DFT results

* Si substituting for Zn near the a-Al2O3/a-InGaZn4O7 interface, 2.6 Å into the a-InGaZn4O7 from interface 1: TASK (remark: one site in one model; shallow levels aren't counted) only stable charge state within the gap of amorphous InGaZn4O7 2 e
* O vacancy near the amorphous HfO2/amorphous InGaZn4O7 interface, 1.8 Å deep in the a-HfO2 layer measured from interface 2, bonded to 3 Hf: r2SCAN (remark: one site in one model; shallow levels aren't counted; the defect moves or rebonds away from this site; a lower structure may be missing) only stable charge state within the gap of amorphous InGaZn4O7 2 e